First-principles data

Calculations on a surface O atom (bonded to H and Si, and to Hf of the adsorbate; donating an H bond to O; 0.1 Å below the adsorbate-free surface's top heavy atom) beside the adsorbed product of the step O-H* + HfBr4 → O-HfBr3* + HBr on OH-terminated α-cristobalite SiO2(101) bearing 4.9 single Si–OH groups per square nanometer (adsorbate coverage of 0.61 per nm²) with r²SCAN+rVV10 (remark: the product may have lower forms) yield a bond length d(O-H) of 0.98 Å, a bond length d(O-Si) of 1.68 Å, an O–Hf bond length to the adsorbate of 2.34 Å and a H···O hydrogen-bond length (as donor) of 2.11 Å.